DFT results

At the binary-encounter-Bethe (BEB) theory on Hartree-Fock orbitals with an ωB97M-V threshold level, gaseous Sn(OEt) (name: ethoxotin) (remark: not checked against measurements) shows a Maxwellian electron-impact ionization rate coefficient at Te = 2 eV of 1.2e-15 m³/s, a Maxwellian electron-impact ionization rate coefficient at Te = 3 eV of 5.4e-15 m³/s, a Maxwellian electron-impact ionization rate coefficient at Te = 5 eV of 2.3e-14 m³/s and a Maxwellian electron-impact ionization rate coefficient at Te = 10 eV of 9.4e-14 m³/s.
At the binary-encounter-Bethe (BEB) theory on Hartree-Fock orbitals with an ωB97M-V threshold level, gaseous TiCl(NH2)2 (name: diamidochlorotitanium) (remark: not checked against measurements; Hartree-Fock's electronic state may differ from DFT's) shows a Maxwellian electron-impact ionization rate coefficient at Te = 2 eV of 4.5e-16 m³/s, a Maxwellian electron-impact ionization rate coefficient at Te = 3 eV of 3e-15 m³/s, a Maxwellian electron-impact ionization rate coefficient at Te = 5 eV of 1.8e-14 m³/s and a Maxwellian electron-impact ionization rate coefficient at Te = 10 eV of 8.6e-14 m³/s.